Simulation summary

According to DD-RSH-CAM, Al on Zr's site in monoclinic ZrO2 in P21/c has a distance from the Al atom to its nearest neighbour, O (charge +1) of 1.82 Å, a displacement of the Al atom from the lattice site (charge +1) of 0.47 Å, a distance from the Al atom to its nearest neighbour, O (charge -1) of 1.86 Å and a displacement of the Al atom from the lattice site (charge -1) of 0.25 Å.

According to HSE, the Al_Zn defect in ordered inverse spinel SnZn2O4 in P4122, no. 91 (Wyckoff 4a site, 6-fold coordinated by O, mean neighbour distance 2.13 Å) has a distance from the Al atom to its nearest neighbour, O (charge +1) of 1.91 Å and a displacement of the Al atom from the lattice site (charge +1) of 0.06 Å.

According to DD-RSH-CAM, the Al_Ti defect in tetragonal TiBaO3 (remark: the perfect host is probably unstable at 0 K) has a distance from the Al atom to its nearest neighbour, O (charge +1) of 1.79 Å, a displacement of the Al atom from the lattice site (charge +1) of 0.50 Å, a distance from the Al atom to its nearest neighbour, O (charge -1) of 1.86 Å and a displacement of the Al atom from the lattice site (charge -1) of 0.03 Å.

At the DD-RSH-CAM level, Al on Nb's site in ferroelectric LiNbO3 in R3c (remark: this charge state isn't settled) shows a distance from the Al atom to its nearest neighbour, O (charge -2) of 1.87 Å and a displacement of the Al atom from the lattice site (charge -2) of 0.05 Å.